Calculated properties

formula; system; functional; remark; result
ligand exchange [NbOCl(OH)2(H2O)2] + Cl⁻ + H⁺ ⇌ [NbOCl2(OH)(H2O)2] + H2O in water; -; r2SCAN-D4/SMD//B3LYP-D4 with no outer waters and a literature proton hydration energy; not checked against measurements, and ωB97M-V/SMD's mean absolute error on binding constants is 8.1 log units; log10 of the equilibrium constant at 25 °C 5.5
the aqueous equilibrium [B(OH)4]⁻ + C2H4O2 ⇌ [B(C2H3O2)(OH)3]⁻ + H2O; ligand, in any protonation state: acetate; ωB97M-V/SMD//B3LYP-D4 with no outer waters; not checked against measurements, and ωB97M-V/SMD's mean absolute error on binding constants is 8.1 log units; "log10 of the equilibrium constant at 25 °C 3.2; standard Gibbs energy of reaction at 25 °C -18.1 kJ/mol"
aqueous equilibrium [SiO(OH)3]⁻ + C2H4O2 ⇌ [Si(C2H3O2)(OH)4]⁻; ligand, in any protonation state: acetate; r2SCAN-D4/SMD//B3LYP-D4 with no outer waters; not checked against measurements, and ωB97M-V/SMD's mean absolute error on binding constants is 8.1 log units; log10 of the equilibrium constant at 25 °C 1.6
aqueous equilibrium [Ge(OH)5]⁻ + H3PO4 ⇌ [Ge(HPO4)(OH)3]⁻ + 2 H2O; ligand, in any protonation state: phosphate; LC-ωPBE-D3(BJ)/SMD//B3LYP-D4 with no outer waters; not checked against measurements, and ωB97M-V/SMD's mean absolute error on binding constants is 8.1 log units; log10 of the equilibrium constant at 25 °C 12.3
ligand exchange [Ti(OH)4(H2O)2] + C4H6O6 → [Ti(C4H4O6)(OH)2(H2O)2] + 2 H2O in water; ligand, in any protonation state: L-tartrate; r2SCAN-D4/SMD//B3LYP-D4 with 12 explicit outer waters; not checked against measurements, and ωB97M-V/SMD's mean absolute error on binding constants is 1.8 log units; log10 of the equilibrium constant at 25 °C 10.4
[MoO3(C2H3O2)(OH)]2- + C2H4O2 = [MoO3(C2H3O2)2(H2O)]2- (aqueous); ligand, in any protonation state: acetate; PBE0-D3(BJ)/SMD//B3LYP-D4 with 12 explicit outer waters; "not checked against measurements, and ωB97M-V/SMD's mean absolute error on binding constants is 1.8 log units; a species often fell apart among outer waters"; log10 of the equilibrium constant at 25 °C 0.7
aqueous speciation reaction [TaO(OH)3(H2O)2] + C2H4O2 = [Ta(C2H3O2)(OH)4(H2O)] + H2O; ligand, in any protonation state: acetate; DLPNO-CCSD(T)/CBS//B3LYP-D4 plus ωB97M-V/SMD solvation with no outer waters; not checked against measurements, and ωB97M-V/SMD's mean absolute error on binding constants is 8.1 log units; log10 of the equilibrium constant at 25 °C -0.3
[Ge(OH)5]⁻(aq) + Cl⁻(aq) + H⁺(aq) ⇌ [GeCl(OH)4]⁻(aq) + H2O; -; ωB97M-V/SMD//B3LYP-D4 with no outer waters and a literature proton hydration energy; not checked against measurements, and ωB97M-V/SMD's mean absolute error on binding constants is 8.1 log units; "log10 of the equilibrium constant at 25 °C 10.2; standard Gibbs energy of reaction at 25 °C -58.5 kJ/mol"
[Sb(OH)4]⁻(aq) + Cl⁻(aq) + H⁺(aq) ⇌ [SbCl(OH)3]⁻(aq) + H2O; -; DLPNO-CCSD(T)/CBS//B3LYP-D4 plus ωB97M-V/SMD solvation with no outer waters and a literature proton hydration energy; not checked against measurements, and ωB97M-V/SMD's mean absolute error on binding constants is 8.1 log units; log10 of the equilibrium constant at 25 °C 20.0
the aqueous equilibrium [Ge(HO2)(OH)4]⁻ + H2O2 ⇌ [Ge(HO2)2(OH)3]⁻ + H2O; ligand, in any protonation state: peroxide; PBE0-D3(BJ)/SMD//B3LYP-D4 with no outer waters; not checked against measurements, and ωB97M-V/SMD's mean absolute error on binding constants is 8.1 log units; log10 of the equilibrium constant at 25 °C -0.2
ligand-exchange equilibrium [Ge(OH)5]⁻ + C2H4O2 ⇌ [Ge(C2H3O2)(OH)4]⁻ + H2O in water; ligand, in any protonation state: acetate; ωB97M-V/SMD//B3LYP-D4 with no outer waters; not checked against measurements, and ωB97M-V/SMD's mean absolute error on binding constants is 8.1 log units; "log10 of the equilibrium constant at 25 °C 4.7; standard Gibbs energy of reaction at 25 °C -27.1 kJ/mol"
the aqueous equilibrium [WO3(OH)]⁻ + H4SiO4 ⇌ [WO3(H3SiO4)]⁻ + H2O; ligand, in any protonation state: silicate; DLPNO-CCSD(T)/CBS//B3LYP-D4 plus ωB97M-V/SMD solvation with no outer waters; not checked against measurements, and ωB97M-V/SMD's mean absolute error on binding constants is 8.1 log units; log10 of the equilibrium constant at 25 °C 1.4